{"compound": "orthorhombic PdLuGe", "space_group": "Imm2", "system": "r2SCAN structure, axes a < c < b", "method": "r2SCAN", "average carrier speed at the Fermi level [×10⁵ m/s]": 5.18}